First-principles data

rev-vdW-DF2 gives a sheet of SnMgTiTe4 in R3m (1 layer) a DOS within ~0.2 eV of E$_F$ of 0.546 states/eV per atom, a spin polarization near the Fermi level of 55.55 % and a largest local magnetic moment (spin contribution) of 0.485 μB.
optB88-vdW predicts that a (010)-oriented slab of Pt$_2$GeSi (about 12 Å thick (on the ordered crystal's own axes), with Pb for the outermost Ge) has a DOS within ~0.2 eV of E$_F$ of 0.429 states/eV per atom.
r2SCAN meta-GGA gives the (10-10) face of Os in P6$_3$/mmc (11.8 Å film) a DOS within ~0.2 eV of E$_F$ of 0.825 states/eV per atom.
rSCAN gives the (111) face of face-centered cubic Al (11.5 Å film) a DOS within ~0.2 eV of E$_F$ of 0.408 states/eV per atom.
r2SCAN meta-GGA predicts that the (001) face of FeB-type TiSi (10.0 Å film) has a DOS within ~0.2 eV of E$_F$ of 0.772 states/eV per atom.
r2SCAN+rVV10 gives the (010) face of MoGeSi in Fdd2 (11.0 Å film) a DOS within ~0.2 eV of E$_F$ of 0.564 states/eV per atom.
PBE+D3 gives the (110) face of CdIn in P4/nmm (8.9 Å film) a DOS within ~0.2 eV of E$_F$ of 0.421 states/eV per atom.
DFT (PBE) gives a (10-10)-oriented slab of TaN (about 8 Å thick, with Hf for the outermost Ta) a DOS within ~0.2 eV of E$_F$ of 0.342 states/eV per atom.